Compound & Space group & Method & Real part of the dielectric constant at a wavelength of 633 nm & Imaginary part of the dielectric function at 633 nm \\
\hline
Y4PtTe2Se & P2/m & r²SCAN+rVV10 & 5.0 & 4.8 \\
VCrIrPt & Pmmm & r2SCAN meta-GGA & 9.0 & 36 \\
ThIrGa & P-62m & r2SCAN meta-GGA & 2.1 & 20 \\
LaPd2Al10 & Fmmm & r2SCAN meta-GGA & -17 & 31 \\
Mg3Pd2Zn4 & C2/m & r2SCAN meta-GGA & -15 & 17 \\
Rh2AuAl & P4/mmm & r2SCAN meta-GGA & -3.0 & 19 \\
Sc8CP3Te4 & R-3m & r2SCAN meta-GGA & 8.4 & 9.1 \\
ErRhGe & Pnma & r2SCAN meta-GGA & 5.4 & 13 \\
MgPd6Cu5 & Immm & r2SCAN meta-GGA & -8.9 & 21 \\
Ba2Pd2Ge & Fdd2 & r2SCAN meta-GGA & -5.0 & 18 \\
Hf4Se5S & C2/m & r2SCAN meta-GGA & 8.8 & 20 \\
Sc6Ru5Cu & Immm & r2SCAN meta-GGA & 0.88 & 13 \\
Sc8Ru2Au & Imm2 & r2SCAN meta-GGA & 4.2 & 21 \\
Y3Mg3Zn8 & Immm & r2SCAN meta-GGA & -11 & 15 \\
Yb4Mg4Fe3H22 & P-43m & r2SCAN meta-GGA & 5.0 & 2.0 \\
HfNi2B4 & Immm & r2SCAN meta-GGA & 0.03 & 21 \\